At the r2SCAN+rVV10 level, cesium americium chloride (CsAmCl6) in No. 166 shows an enthalpy of formation of -1.8 eV/atom.
At the r2SCAN meta-GGA level, copper gold fluoride (CuAuF5) in No. 2 shows a mean Bader charge on copper atoms of 1.51 e, a mean Bader charge on gold atoms of 1.54 e and a mean Bader charge on fluorine atoms of -0.61 e.
According to r2SCAN meta-GGA, Ti6Nb2Al intermetallic in No. 12 has a density of states at the Fermi energy of 0.99 per eV per atom.
At the r2SCAN+rVV10 level, Pt2PoSe3 in C2/m shows a plasma energy ħω_p of 0.84 eV, an rms Fermi velocity ⟨v_F²⟩^(1/2) of 2.47 ×10⁵ m/s, a product of electrical resistivity ρ and carrier mean free path λ of 186 ×10⁻¹⁶ Ω m², a min. plasma freq. of 0.68 eV, a maximum plasma energy ħω_p of 0.93 eV and a resistivity–mean free path product along the best axis of 145 ×10⁻¹⁶ Ω m².
According to r2SCAN meta-GGA, Ti3CrIr2 in Cmmm has a Ti 3d partial density of states at the Fermi level per eV per Ti atom of 0.22, a Cr 3d partial density of states at the Fermi level per eV per Cr atom of 0.39 and an Ir 5d partial density of states at the Fermi level per eV per Ir atom of 0.092.
At the r2SCAN meta-GGA level, magnesium phosphide (MgP2) in No. 14 shows a hole effective mass along [001] of 0.30 m₀, an effective mass of holes in the b direction of 9.8 m₀ and an effective hole mass mh along the reciprocal axis a* of 28 m₀.
At the r2SCAN meta-GGA level, CoNiIr4 intermetallic in No. 36 shows a Co 3d orbital occupancy per atom of 7.7, a DOS-weighted average of E − EF over occupied Co 3d states of -2.69 eV, a Ni 3d orbital occupancy per atom of 8.8, a DOS-weighted average of E − EF over occupied Ni 3d states of -2.19 eV, an Ir 5d orbital occupancy per atom of 7.9 and a DOS-weighted average of E − EF over occupied Ir 5d states of -3.91 eV.
According to r2SCAN meta-GGA, europium rhodium germanide (EuRhGe3) in No. 107 has a Eu 5d partial density of states at the Fermi level per eV per Eu atom of 0.24, a Eu 4f partial density of states at the Fermi level per eV per Eu atom of 0.88, a Rh 4d partial density of states at the Fermi level per eV per Rh atom of 0.34, a Ge 4s partial density of states at the Fermi level per eV per Ge atom of 0.047 and a Ge 4p partial density of states at the Fermi level per eV per Ge atom of 0.23.